[PET-OMat-S (machine-learned potential)] Cd1 In1 Pt1 (No. 129) (remark: without LO-TO splitting): highest-frequency Γ mode without LO–TO splitting = 158 cm⁻¹
[DFT (PBEsol)] Ni8 W1 (No. 139) (remark: without LO-TO splitting): highest-frequency Γ mode without LO–TO splitting = 299 cm⁻¹
[HSE06 hybrid DFT] Ag1 Rh7 (No. 225) (remark: without LO-TO splitting): highest-frequency Γ mode without LO–TO splitting = 261 cm⁻¹
[SevenNet-0 (machine-learned potential)] potassium hexafluoroantimonate (No. 225) (remark: without LO-TO splitting): highest-frequency Γ mode without LO–TO splitting = 617 cm⁻¹
[r2SCAN meta-GGA] Cd1 S4 Te2 Zn5 (No. 146) (remark: without LO-TO splitting): highest-frequency Γ mode without LO–TO splitting = 314 cm⁻¹
[r2SCAN meta-GGA] Hg2 Pb4 Se1 Te5 (No. 156) (remark: without LO-TO splitting): highest-frequency Γ mode without LO–TO splitting = 138 cm⁻¹
[PET-MAD-S 1.6 (machine-learned potential)] Cu2In3Au2 (C2/m) (remark: without LO-TO splitting): highest-frequency Γ mode without LO–TO splitting = 206 cm⁻¹
[HSE06 hybrid DFT] Re3 Si1 (No. 225) (remark: without LO-TO splitting): highest-frequency Γ mode without LO–TO splitting = 247 cm⁻¹
[PET-MAD-S 1.6 (machine-learned potential)] Ca1 Se4 W1 (No. 13) (remark: without LO-TO splitting): highest-frequency Γ mode without LO–TO splitting = 286 cm⁻¹
[r2SCAN meta-GGA] Co4 Sn1 (No. 166) (remark: without LO-TO splitting): highest-frequency Γ mode without LO–TO splitting = 252 cm⁻¹
[HSE06 hybrid DFT] B4 Ni1 (No. 166) (remark: without LO-TO splitting): highest-frequency Γ mode without LO–TO splitting = 978 cm⁻¹
[SevenNet-0 (machine-learned potential)] Cu3 V1 (No. 194) (remark: without LO-TO splitting): highest-frequency Γ mode without LO–TO splitting = 266 cm⁻¹
[PET-OMAD-S (machine-learned potential)] NbZrW2C4 (P2/m) (remark: without LO-TO splitting): highest-frequency Γ mode without LO–TO splitting = 712 cm⁻¹
[DFT (PBEsol)] Ba2 F2 Mg1 Se2 (No. 115) (remark: without LO-TO splitting): highest-frequency Γ mode without LO–TO splitting = 338 cm⁻¹
[PET-OMat-S (machine-learned potential)] Hf8 Zn1 (No. 139) (remark: without LO-TO splitting): highest-frequency Γ mode without LO–TO splitting = 139 cm⁻¹
[HSE12] Ge1 Mn4 Si1 V2 (No. 123) (remark: without LO-TO splitting): highest-frequency Γ mode without LO–TO splitting = 389 cm⁻¹